Calculated properties

| crystal | symmetry | functional | N K-edge XLD [Mb] | BSE core-exciton binding energy of the first N K-edge peak [eV] |
|---|---|---|---|---|
| hydronium nitrate ((H3O)NO3) | Pna21 | BSE on r²SCAN | 16.11 | 7.1 |
| CaAl3(NO2)F12 | C2/m | BSE on r²SCAN | 23.31 | 10.1 |
| cubic N2O4 | Im-3 | BSE on r²SCAN | 0.00 | 6.1 |
| HfNH | R-3m | BSE on r²SCAN | 1.94 | -0.2 |
| GeN2S2O8F6 | C2/m | BSE on r²SCAN | 25.46 | 6.6 |
| MgAl3(NO2)F12 | R-3m | BSE on r²SCAN | 23.06 | 10.1 |
| Si2O3(CN2) | R32 | BSE on r²SCAN | 6.47 | 4.3 |
| ZnN2O2F4 | Pmmn | BSE on r²SCAN | 25.38 | 6.0 |
| zinc(II) nitrate (Zn(NO3)2) | R-3 | BSE on r²SCAN | 21.55 | 5.6 |
| (NF3)(CF4) | Pc | BSE on r²SCAN | 14.24 | 10 |
| MoNO2F5 | P1 | BSE on r²SCAN | 25.63 | 8.5 |
| ZnAlNOF6 | Pnma | BSE on r²SCAN | 24.73 | 8.3 |
| Al9O12(NO2)F2 | P-1 | BSE on r²SCAN | 22.63 | 7.6 |